First-principles data

When diffusion of hafnium along the Σ3 (111)[1-10] symmetrical tilt grain boundary in face-centered cubic copper is calculated with DFT-r2SCAN (remark: this method missed its lab check), the segregation energy, E_seg, with respect to the most stable bulk site in Cu (negative for attraction) is 0.05 eV. When B diffusion along the Cu(111)/Ti-terminated TiN(111) coincidence interface (matched at 4:3 surface cells, rotated by 30°, TiN strained by -2.4% and -2.4%) is calculated with DFT-r2SCAN (remark: this method missed its lab check; an idealized interface), the segregation energy, E_seg, with respect to the most stable bulk site in Cu (negative for attraction) is -1.38 eV. We ran DFT-r2SCAN on boundary diffusion of Ge along the commensurate (coincidence) Cu(111)/3C-SiC(111) interface, Si termination (matched at 13:9 surface cells, rotated by 13.9°, SiC strained by -1.4% and -1.4%) (remark: this method missed its lab check; an idealized interface) and found that its segregation energy, E_seg, with respect to the most stable bulk site in Cu (negative for attraction) is -0.45 eV. When Zn diffusion along the coincidence interface between Cu (111) and Ti (0001) (matched at 4:3 surface cells, rotated by 30°, Ti strained by -0.6% and -0.6%) is calculated with DFT-PBEsol (remark: the same calculation in r2SCAN missed its lab check; an idealized interface), the segregation energy, E_seg, with respect to the most stable bulk site in Cu (negative for attraction) is -0.02 eV.